formula	system	theory	remark	log10 of the uptake rate on Ru(0001) over that on SiO2 (250 °C)	log10 of the uptake rate on Ru(0001) over that on SiO2 (400 °C)	log10 of the uptake rate on Ru(0001) over that on SiO2 (550 °C)
bare Ru(0001) surface relative to amorphous SiO₂ with 4.1 OH nm⁻²	initial uptake of TiI4 with no inhibitor, precursor partial pressure 10 Pa	transition-state theory on rev-vdW-DF2//r2SCAN+rVV10 (no better than guessing on published processes)	this method missed its lab check on sticking probabilities; first steps on ideal surfaces, not a film's selectivity; one patch of a glass that a learned potential made; the slab has a lower form; this approach missed its lab check on selectivity; uptake on Ru(0001) may be too high; uptake on SiO2 may be too low	3.2	3.8	4.1